Computed values

Bi₂PdPt₂ (R-3m) was studied in DFT-r2SCAN, where its shear modulus equals 27 GPa and its Young's modulus equals 76 GPa.
The (001) surface of ThCo2Al5 (Immm) (no spin) was studied in DFT-r2SCAN, where its surface energy equals 1.77 J/m².
Within DFT-r2SCAN, AuGeLa (P6₃mc) is found to have a formation energy of -0.98 eV per atom.
Ba₂In₂Sb₃ (C2/m) was studied in DFT-r2SCAN, where its density equals 5.67 g/cm³, its energy above competing phases equals 43 meV/atom, its cohesive energy equals 3.17 eV/atom and its states at Fermi level equals 0.18 per eV per atom.
Within DFT-r2SCAN, the (10-11) face of CGa₂NV₄ (P-3m1) is found to have a surface energy of 2.11 J/m².
An interstitial Ne atom (Neᵢ) in Co₆FeMn (Amm2) was studied in DFT-r2SCAN (remark: with the framework broken), where its binding energy of one added Ne atom equals -7.96 eV.
Within DFT-HSE06, MoN₂Zr (Pnma) is found to have a theoretical band gap of 0.00 eV.
Within band alignment in G0W0 (on r²SCAN's bands), the (10-10) face of wurtzite lithium bromide is found to have an ionisation energy by G0W0 of 9.52 eV and an electron affinity by G0W0 at the most stable face of 1.50 eV.
1T-zirconium ditelluride (P-3m1) was studied in r²SCAN+rVV10, where its volume equals 31.1 Å³ per atom.
CuMgV2O7 (Cc) was studied in DFT-HSE06, where its theoretical band gap equals 3.61 eV.
The (100) face of Al₂LaPt₂ (P4/nmm) was studied in DFT-PBEsol, where its surface energy equals 1.33 J/m².
Within the study of a defect (r²SCAN+rVV10, against HSE06's band edges), interstitial Li in AgMg2InSe4 (Cm) is found to have a defect's formation energy in mid-gap, under the growth that favours it of 0.63 eV and an interstitial's formation energy in mid-gap, from its element of -1.48 eV.
HfSi₂Zr₂ (P4/mbm) was studied in r²SCAN+rVV10, where its elongation of the equilibrium shape equals 1, its flatness of the equilibrium shape equals 1.01, its share of the equilibrium shape on its main form of face equals 34 %, its mean surface energy of the equilibrium shape equals 2.33 J/m², its formation energy of a 5 nm particle equals -0.599 eV per atom and its sphericity of the equilibrium shape equals 0.97.
MoN₂Y (P2/c) was studied in DFT-r2SCAN, where its formation energy equals -1.14 eV per atom.
CdSe₄Zn₃ (P-43m) was studied in r²SCAN+rVV10, where its volume equals 23.9 Å³ per atom.
Within DFT-r2SCAN, BaSrZr2O6 (Cmmm) is found to have a net magnetic moment of 0.00 μB per atom.